First-principles data

Q: What does MACE-MPA-0 (machine-learned potential) give for V$_5$Ga$_4$ (space group I4/mmm, tetragonal) ((001)-plane biaxial strain: +2.25%)?
A: The total energy per atom referenced to zero strain is 4.704 meV per atom and the average in-plane stress (tensile positive) is 2.335 GPa.

Q: What does PET-OMat-S (machine-learned potential) give for alpha-iron ([111] axis strained uniaxially by -1.6%)?
A: The total energy per atom referenced to zero strain is 2.274 meV per atom and the σ (uniaxial, tension positive) is -4.124 GPa.

Q: What does SevenNet-0 (machine-learned potential) give for Ba$_3$Nb$_2$SnO$_9$ (space group P$\bar{3}$m1, trigonal) ((10$\bar{1}$0)-plane biaxial strain: -1%)?
A: The total energy per atom referenced to zero strain is 2.186 meV per atom and the average in-plane stress (tensile positive) is -2.411 GPa.

Q: What does PET-OMat-S (machine-learned potential) give for SrHg$_2$Ga$_2$ (space group P4/nmm, tetragonal) ((110) in-plane biaxial strain of +2%, no out-of-plane cell relaxation)?
A: The total energy per atom referenced to zero strain is 5.581 meV per atom and the average in-plane stress (tensile positive) is 1.693 GPa.

Task: estimate the CHGNet 0.3.0 (machine-learned potential) result for Sr$_4$AgCu$_3$ (space group Pmm2, orthorhombic) (uniaxial [100] strain of +1%, laterally clamped).
Answer: total energy per atom referenced to zero strain 0.310 meV per atom and σ (uniaxial, tension positive) 0.323 GPa

Q: What does r²SCAN give for Na2LiCa6N3Se3 (space group C2/m) (+1.5% biaxial strain in the (100) plane)?
A: The total energy per atom referenced to zero strain is 3.559 meV per atom and the average in-plane stress (tensile positive) is 1.964 GPa.

Task: estimate the PBEsol result for Ni7Mg (space group Fm-3m) (-1% biaxial strain in the (001) plane).
Answer: total energy per atom referenced to zero strain 1.634 meV per atom and average in-plane stress (tensile positive) -2.372 GPa

Q: What does PET-OMat-S (machine-learned potential) give for MnFeRhGe (space group F$\bar{4}$3m, cubic) ((111)-plane biaxial strain: -0.8%)?
A: The total energy per atom referenced to zero strain is 1.746 meV per atom and the average in-plane stress (tensile positive) is -2.800 GPa.

Q: What does r²SCAN give for Sn$_2$Ge$_3$Se$_2$Te$_3$ (space group Imm2, orthorhombic) (uniaxial [001] strain of +3%, laterally clamped)?
A: The total energy per atom referenced to zero strain is 2.677 meV per atom and the σ (uniaxial, tension positive) is 0.961 GPa.

Task: estimate the HSE06 result for Ba5AuZn4 (space group P4/mmm) (+1.5% uniaxial strain along [100]) (remark: doubtful).
Answer: total energy per atom referenced to zero strain 0.978 meV per atom

Q: What does r²SCAN give for wolframite indium niobate ((001)-plane biaxial strain: -2%)?
A: The total energy per atom referenced to zero strain is 9.519 meV per atom and the average in-plane stress (tensile positive) is -6.127 GPa.

Q: What does SevenNet-0 (machine-learned potential) give for Ti4Mn3Fe (space group I4/mmm) (-0.8% uniaxial strain along [001])?
A: The total energy per atom referenced to zero strain is 0.730 meV per atom and the σ (uniaxial, tension positive) is -2.185 GPa.

Task: estimate the MS-PBEl result for Cd$_3$Hg$_2$SSe$_4$ (space group R3m, rhombohedral) (uniaxial [0001] strain of +2%, laterally clamped).
Answer: total energy per atom referenced to zero strain 2.367 meV per atom and σ (uniaxial, tension positive) 1.527 GPa

Task: estimate the CHGNet 0.3.0 (machine-learned potential) result for Mn$_4$Ni$_5$ (space group I4/mmm, tetragonal) ((001)-plane biaxial strain: -3%) (remark: not the ground state).
Answer: total energy per atom referenced to zero strain 8.647 meV per atom and average in-plane stress (tensile positive) -4.206 GPa

Task: estimate the PBEsol+U result for delafossite ScCuO$_2$ (space group R$\bar{3}$m, rhombohedral) ((0001)-plane biaxial strain: +4.5%).
Answer: total energy per atom referenced to zero strain 33.44 meV per atom and average in-plane stress (tensile positive) 9.110 GPa

Task: estimate the PET-OMat-S (machine-learned potential) result for YNi$_2$Zn (space group Pmma, orthorhombic) (+3.6% shear deformation between [100] and [001]).
Answer: total energy per atom referenced to zero strain 1.173 meV per atom and shear component of the stress tensor 0.668 GPa

Q: What does SevenNet-l3i5 (machine-learned potential) give for Bi$_2$Si$_3$O$_9$ (space group P6$_3$/m, hexagonal) ((10$\bar{1}$0) in-plane biaxial strain of +1.5%, no out-of-plane cell relaxation)?
A: The total energy per atom referenced to zero strain is 2.166 meV per atom and the average in-plane stress (tensile positive) is 1.535 GPa.

Task: estimate the PBEsol result for Ag$_6$Ge$_2$O$_7$ (space group P2$_1$, monoclinic) ([001] axis strained uniaxially by -1%).
Answer: total energy per atom referenced to zero strain 0.090 meV per atom and σ (uniaxial, tension positive) -0.233 GPa

Q: What does PBEsol give for moganite (silica) (space group C2/c, monoclinic) (+3% shear deformation between [010] and [001])?
A: The total energy per atom referenced to zero strain is 0.394 meV per atom and the shear component of the stress tensor is 0.337 GPa.

Q: What does MACE-MPA-0 (machine-learned potential) give for Ti$_2$Cu$_3$ (space group P4/nmm, tetragonal) ((001)-plane biaxial strain: +3.6%)?
A: The total energy per atom referenced to zero strain is 21.14 meV per atom and the average in-plane stress (tensile positive) is 6.758 GPa.

Task: estimate the SevenNet-l3i5 (machine-learned potential) result for BaCa$_5$O$_6$ (space group C2/m, monoclinic) ((001)-plane biaxial strain: +3%).
Answer: total energy per atom referenced to zero strain 15.65 meV per atom and average in-plane stress (tensile positive) 5.188 GPa

Task: estimate the MACE-MPA-0 (machine-learned potential) result for Y4Au4SiGe3 (space group Cm) (+1.2% biaxial strain in the (010) plane).
Answer: total energy per atom referenced to zero strain 2.597 meV per atom and average in-plane stress (tensile positive) 1.628 GPa

Q: What does r²SCAN give for Cs$_3$RbOI$_2$ (space group Immm, orthorhombic) ((001)-plane biaxial strain: -1%)?
A: The total energy per atom referenced to zero strain is 0.921 meV per atom and the average in-plane stress (tensile positive) is -0.289 GPa.

Task: estimate the PET-OMAD-S (machine-learned potential) result for Sn$_4$GeTe$_5$ (space group I4/mmm, tetragonal) ([001] axis strained uniaxially by +3%).
Answer: total energy per atom referenced to zero strain 9.058 meV per atom and σ (uniaxial, tension positive) 3.070 GPa

Q: What does PET-OMat-S (machine-learned potential) give for Cr$_4$NiGaC$_2$ (space group P$\bar{6}$m2, hexagonal) ([11$\bar{2}$0] axis strained uniaxially by +0.75%)?
A: The total energy per atom referenced to zero strain is 0.514 meV per atom and the σ (uniaxial, tension positive) is 2.035 GPa.

Task: estimate the MACE-MPA-0 (machine-learned potential) result for Pt$_2$SnGeSe$_2$ (space group P2$_1$, monoclinic) ((001)-plane biaxial strain: -4.5%).
Answer: total energy per atom referenced to zero strain 58.02 meV per atom and average in-plane stress (tensile positive) -10.94 GPa

Q: What does PET-OMat-S+D3(BJ) (machine-learned potential) give for digallium pentatelluride (space group I4/m, tetragonal) (uniaxial [100] strain of +3%, laterally clamped)?
A: The total energy per atom referenced to zero strain is 3.940 meV per atom and the σ (uniaxial, tension positive) is 1.297 GPa.

Q: What does LDA give for Co$_4$Ga (space group I4/m, tetragonal) ((001)-plane biaxial strain: -1.2%)?
A: The total energy per atom referenced to zero strain is 2.613 meV per atom and the average in-plane stress (tensile positive) is -3.437 GPa.

Q: What does PET-MAD-S 1.6 (machine-learned potential) give for Sc2S2Te (space group Immm) (+3% biaxial strain in the (001) plane, other dimensions held)?
A: The total energy per atom referenced to zero strain is 21.15 meV per atom and the average in-plane stress (tensile positive) is 4.172 GPa.

Task: estimate the PBEsol result for Ag$_2$SnSiTe$_4$ (space group P1, triclinic) (uniaxial [010] strain of +4.5%, laterally clamped).
Answer: total energy per atom referenced to zero strain 6.584 meV per atom and σ (uniaxial, tension positive) 1.440 GPa

Task: estimate the r²SCAN result for Ti3InN (space group Pm-3m) (-1.2% biaxial strain in the (111) plane).
Answer: total energy per atom referenced to zero strain 1.514 meV per atom and average in-plane stress (tensile positive) -1.868 GPa

Task: estimate the CHGNet 0.3.0 (machine-learned potential) result for Zr$_2$InN (space group P6$_3$/mmc, hexagonal) ([0001] axis strained uniaxially by -1%).
Answer: total energy per atom referenced to zero strain 0.406 meV per atom and σ (uniaxial, tension positive) -0.762 GPa